| compound | system | functional | remark | log10(net TOF / s⁻¹) at 150 °C, without competing reactions | log10(net TOF / s⁻¹) at 250 °C, without competing reactions | log10(net TOF / s⁻¹) at 350 °C, without competing reactions |
|---|---|---|---|---|---|---|
| amorphous SiO2 with 4.1 OH per nm² | reaction O-H* + HfCp(NMe2)3 → O-Hf(C5H5)(NMe2)2* + HNMe2 (HfCp(NMe2)3 = (cyclopentadienyl)tris(dimethylamido)hafnium) at a full inhibitor layer of bis(dimethylamino)dimethylsilane (bound by SiMe2(NMe2)2 + H* → SiC4H12N* + C2H7N; 2.1 per nm²), 1.45 nm² cell, gas at 10 Pa | transition-state theory on r²SCAN+rVV10 | not checked against measurements; an unconfirmed saddle; includes a rearrangement of the surface; one patch of a glass that a learned potential made; the slab has a lower form; with estimated vibrations | -4.8 | -4.9 | -5.0 |